Calculated properties

Q: What does r2SCAN+rVV10 give for C$_{12}$H$_{14}$N$_4$O$_5$ (P$\bar{1}$)?
A: The N 2p orbital occupancy per atom is 3.7 and the barycentre of the filled part of the N 2p band referenced to the valence band edge E$_v$ is -5.29 eV.

Q: What does r2SCAN meta-GGA give for PtRuZrMg (F$\bar{4}$3m)?
A: The mean atoms-in-molecules (AIM) basin volume for Mg is 5.2 Å^3, the mean atoms-in-molecules (AIM) basin volume for Zr is 12.5 Å^3, the mean atoms-in-molecules (AIM) basin volume for Ru is 22.2 Å^3 and the mean atoms-in-molecules (AIM) basin volume for Pt is 25.9 Å^3.

Task: estimate the r2SCAN meta-GGA result for AuCu$_4$Er (F$\bar{4}$3m).
Answer: unscreened intraband plasma energy 3.80 eV, lowest plasmon energy ħω_pl 10.24 eV, solar absorptivity of the opaque material 38 %, daylight transmission at 10 nm thickness 25 % and ⟨ε$_2$^inter⟩ (800–2500 nm) 37

Q: What does r2SCAN meta-GGA give for Zn$_9$AgCo$_2$ (P4/mmm) (remark: metallic, and in good metals electrons carry most of the heat)?
A: The K/G is 2.42, the longitudinal acoustic velocity is 4.58 km s⁻¹, the S-wave velocity V$_S$ is 2.36 km s⁻¹, the average speed of sound is 2.65 km s⁻¹, the Debye temperature is 332 K and the minimum lattice thermal conductivity κ$_{min}$ is 0.92 W/m-K.

Q: What does r2SCAN meta-GGA give for PdCoCa$_2$N (P4/mmm)?
A: The mean atoms-in-molecules (AIM) charge on Ca is 1.38 e, the mean atoms-in-molecules (AIM) charge on Co is 0.19 e, the mean atoms-in-molecules (AIM) charge on Pd is -1.37 e and the mean atoms-in-molecules (AIM) charge on N is -1.58 e.

Q: What does r2SCAN meta-GGA give for TiNp$_2$Tl$_3$S$_6$ (C2/m)?
A: The enthalpy of formation is -1.4 eV per atom.

Task: estimate the r2SCAN+rVV10 shifted to the HSE06 gap result for TeS (P2$_1$2$_1$2$_1$).
Answer: theoretical absorption edge offset above E$_g$ 0.22 eV, optical absorption edge at 10 μm⁻¹ (direct transitions only) 2.03 eV, direct absorption coefficient at 589 nm 13 per μm and ideal solar conversion efficiency of a 0.5 micron thick PV cell without phonon-assisted absorption 24.2 %

Task: estimate the r2SCAN meta-GGA result for Ni$_{10}$HfSc (Pmmm).
Answer: magnetic moment at the Sc site -0.09 Bohr magnetons and magnetic moment at the Hf site -0.08 Bohr magnetons

Task: estimate the r2SCAN meta-GGA result for Fe$_2$Ba$_2$LiN$_3$ (C2/c).
Answer: shear elastic modulus 31.5 GPa, Young's modulus 82.1 GPa, negative ratio of transverse to axial strain 0.30, density ρ 5.27 g/cm3, bulk modulus 68.1 GPa and universal anisotropic index 0.86

Task: estimate the r2SCAN meta-GGA result for Na2UO4 (Pbca).
Answer: enthalpy of formation -2.8 eV per atom
As measured, Na2UO4 (α, Pbam) has a formation enthalpy of -452.5 kcal/mol (298 K).

Q: What does r2SCAN+rVV10 give for C$_3$H$_8$NNaO$_6$S (P2$_1$/c)?
A: The E above hull is 89 meV atom⁻¹, the cohesive energy is 4.32 eV per atom and the density ρ is 1.93 g/cm3.

Task: estimate the r2SCAN+U result for FeBaAtO$_6$ (P312).
Answer: shortest At–O distance 2.00 Å, shortest Fe–O distance 2.03 Å and shortest Ba–O distance 2.71 Å

Q: What does r2SCAN+SOC give for pyrite-type magnesium peroxide?
A: The valence-band spin-splitting energy is 0.00 meV, the k-linear spin-splitting coefficient of the valence band is 0.00 eV Å, the conduction-band spin splitting is 0.00 meV and the CB spin-splitting coefficient α is 0.00 eV Å.

Q: What does r2SCAN+U give for K2CuCl4·2H2O (P42/mnm)?
A: The saturation magnetic polarisation J$_s$ is 0.054 T.

Q: What does r2SCAN meta-GGA give for AuCu3-type Sn$_3$Gd?
A: The shortest Gd–Sn distance is 3.33 Å.

Q: What does r2SCAN meta-GGA give for Ba2NiC2 (P-3m1)?
A: The logarithmic volume derivative of the magnetic moment is 0.75 and the bulk modulus is 49.0 GPa.